Computed values

Mg2CdHgTe4 (I-4, No. 82) (biaxial ε∥ = -3%, (001) plane) was studied in DFT-PBEsol, where its calculated energy gap equals 1.08 eV.
Within DFT-r2SCAN, Pd6CuAl2 (Fmmm, No. 69) is found to have a N(E) within ~0.2 eV of EF of 0.318 states/eV per atom, a G_VRH of 59.60 GPa, a Hill Young's modulus EH of 160.3 GPa, an isotropic Poisson ratio (VRH) of 0.345, a polycrystalline P-wave velocity of 5.049 km/s and a vt (polycrystal) of 2.455 km/s.
Within DFT-PBEsol, TaVIr10 (Imm2) (+2.4% biaxial strain in the (001) plane) is found to have a cell volume per atom of 14.6 Å³/atom.
Lu2Os2O7 pyrochlore was studied in MVS, where its magnetic moment per atom equals 0.36 Bohr magnetons per atom.
HfPtO4 (I41md) was studied in MACE-MPA-0 (machine-learned potential), where its G_VRH equals 64.88 GPa, its Hill Young's modulus EH equals 175.8 GPa, its c11 equals 368.0 GPa, its c12 equals 45.66 GPa, its c13 equals 165.4 GPa and its c33 equals 352.4 GPa.
Within MACE-MPA-0 (machine-learned potential), WIr3Co2 (C2/m, No. 12) (uniaxial strain ε = -0.75% along [001]) is found to have a ΔE vs. the undeformed cell of 0.631 meV atom⁻¹ and a uniaxial stress σ (positive in tension) of -1.952 GPa.
CaPtGa6 (P4/mmm, No. 123) was studied in MS-PBEl, where its cell volume per atom equals 19.0 Å³/atom.
Within PET-OMAD-S (machine-learned potential), AgAlS2 (R3m) is found to have an E_f of -0.72 eV/atom.
Within MACE-MPA-0 (machine-learned potential), Pt2AgS4 (P2/m, No. 10) is found to have a softest optical mode frequency at q = 0 (negative if unstable) of 53.78 cm^-1.
Within r²SCAN+rVV10, CoPtF6 (P-31c, No. 163) (remark: doubtful) is found to have a hole eff. mass (directional harmonic avg.) of 6.091 mₑ.
Within r²SCAN+rVV10, Ti4Si3Ge (P2/m, No. 10) (+4.5% uniaxial deformation along [100], cell otherwise fixed) is found to have a N(E) within ~0.2 eV of EF of 0.578 states/eV per atom.
Within DFT-r2SCAN, NdCuSi (P4/nmm, No. 129) is found to have an E_f of -0.59 eV/atom.